First-principles data

With OFR2, we obtain for orthorhombic SrPtSb2 (Cmmm, no. 65) a volume of 26.8 Å³ per atom.
With r2SCAN, we obtain for orthorhombic InGaB2N4 (Amm2, no. 38) (under uniaxial strain of +3.6% in the [010] direction) a calculated smallest direct gap of 2.097 eV.